Q: What does DFT (PBEsol) give for InAu2Bi (space group Pm, monoclinic) (at 4 GPa)?
A: The lowest optical phonon at the zone centre (negative if imaginary) is 30.77 cm⁻¹.

Task: estimate the DFT (r2SCAN) result for B2AsN (space group P-4m2, tetragonal) (at 4 GPa).
Answer: lowest optical phonon at the zone centre (negative if imaginary) 325.3 cm⁻¹